Simulation summary

Cs3BrCl2 (space group P-3m1) by PBE (remark: doubtful: it includes the strain energy of another functional's geometry) -> mixing energy relative to CsCl and CsBr in the Pm-3m structure 4.934 meV atom⁻¹